r²SCAN run on VCo2Sb (space group Fm-3m, cubic) finished: average volume per atom = 13.4 Å3/atom
r²SCAN run on Al4Mn5CdAs4Se6 (space group R3m, rhombohedral) finished: largest atomic magnetic moment = 4.25 Bohr magnetons, spontaneous magnetization = 0.00 T, lowest energy among non-FM spin configurations, referenced to FM = -115 meV per magnetic atom
r²SCAN run on SrCoN (space group P4/mmm) finished: average volume per atom = 17.3 Å3/atom
r²SCAN run on Al3Tl4Ge3O12F (space group P-43n, cubic) finished: ρ_calc = 5.26 g/cm^3, energy above the lowest-energy combination of other phases = 19 meV per atom, E_coh = 4.98 eV atom⁻¹
r2SCAN+rVV10, from the Fermi surface run on InAg (space group Cmcm, orthorhombic) finished: mean plasma frequency = 7.60 eV
r²SCAN run on YCoC (space group P4/mmm), (100) surface finished: E_surf = 1.29 J/m2
r²SCAN run on Pa2PbC (space group P-3m1) finished: formation energy from the elements = -0.35 eV atom⁻¹
PBEsol, on the structure from HSE06 run on Bi4Cu3La3 (space group I-43d, cubic) finished: ε_∞ (PBEsol) = 31.04